formula & symmetry & system & functional & remark & result \\
\hline
HfSn2SiO8 & P-1 & - & PBE & doubtful: the cell and its end members may not have kept one structure & energy of mixing ΔE_mix (reference states: Sn3SiO8 and Hf3SiO8, both in space group R-3) -7.859 meV atom⁻¹ \\
LaScAl2O6 & P-3m1, No. 164 & - & HSE06 & - & theoretical band gap 5.07 eV \\
In3Al2GaSe6 & Cm, No. 8 & - & LDA & - & orientationally averaged effective hole mass (harmonic average) 0.291 m_0 \\
L12 Ni3Si(111) & - & 6.0 Å film & PBEsol & - & electron work function 5.03 eV \\